DFT results

[r2SCAN+rVV10 on r2SCAN geometries] PbTe in Fm-3m, cleavage on the (111) plane, cut between atomic planes 1.89 Å apart, with Te outermost on one side and Pb on the other (remark: not checked against measurements): maximum traction under rigid separation (estimated at the r2SCAN peak-traction opening) = 10.6 GPa
[r2SCAN+rVV10 on r2SCAN geometries] LiNbO3 in R3c, cleavage on the (10-10) plane, LiNbO3-type structure, a corrugated cut whose sides interlock by 0.24 Å, with O outermost on one side and Li and O on the other (remark: not checked against measurements): maximum traction under rigid separation (estimated at the r2SCAN peak-traction opening) = 37.6 GPa